Simulation summary

## LiLaVO4 (lithium lanthanum vanadium oxide) (space group P4/nmm)
r2SCAN meta-GGA results
theoretical VBM–CBM gap: 0.0 eV